gaseous MgCp(vinyl)⁻, doublet, anion of: (cyclopentadienyl)(vinyl)magnesium; ωB97X-D3(BJ) (remark: the ion is at best metastable); Hirshfeld charge on Mg: 0.07 e; Hirshfeld partial charge on the cyclopentadienyl (Cp) ligand: -0.56 e; Hirshfeld charge of the vinyl ligand: -0.50 e; Hirshfeld spin population on the Mg atom: 0.72; total Hirshfeld spin population of the C5H5 fragment: 0.17; Hirshfeld spin density on the vinyl ligand: 0.11